Calculated properties

4H-SiC, B substitutional on C paired with a Cl substitutional on C, in its lowest form at each charge; HSE06 hybrid DFT (remark: not checked against measurements); lowest principal elastic dipole moment at charge 0 (positive sign: defect expands the lattice) 20.8 eV; middle principal value of the elastic dipole tensor Pij at q = 0 (positive = expands the crystal) 23.3 eV; largest eigenvalue of the defect force-dipole tensor at charge 0 (positive when the defect expands the lattice) 27.8 eV
quartz (SiO₂) in #154, Sn substitutional on Si paired with Li at an interstitial site, in its lowest form at each charge; r2SCAN meta-GGA (remark: not checked against measurements); lowest eigenvalue of the elastic dipole tensor in charge state +1, with the Fermi level at the VBM (positive for lattice expansion) 1.2 eV; middle eigenvalue of the elastic dipole tensor, charge state +1, EF at the valence band maximum (positive for lattice expansion) 2.1 eV; highest elastic dipole principal value for the defect with charge +1, Fermi level at the top of the valence band (expansion positive) 8.7 eV
Ga1 N1, Ca substitutional on Ga paired with a Ca substitutional on Ga, in its lowest form at each charge; HSE06 hybrid DFT (remark: the pair may not be bound; not checked against measurements); lowest eigenvalue of the elastic dipole tensor in charge state -2, with the Fermi level at the VBM (positive for lattice expansion) 24.2 eV; middle eigenvalue of the elastic dipole tensor, charge state -2, EF at the valence band maximum (positive for lattice expansion) 30.1 eV; highest elastic dipole principal value for the defect with charge -2, Fermi level at the top of the valence band (expansion positive) 30.3 eV
sapphire (Al₂O₃), Ge substitutional on Al paired with the O self-interstitial, in its lowest form at each charge; DD-r²SCAN (remark: not checked against measurements); lowest eigenvalue of the elastic dipole tensor in charge state -3, with the Fermi level at the VBM (positive for lattice expansion) 19.6 eV; middle eigenvalue of the elastic dipole tensor, charge state -3, EF at the valence band maximum (positive for lattice expansion) 52.0 eV; highest elastic dipole principal value for the defect with charge -3, Fermi level at the top of the valence band (expansion positive) 57.5 eV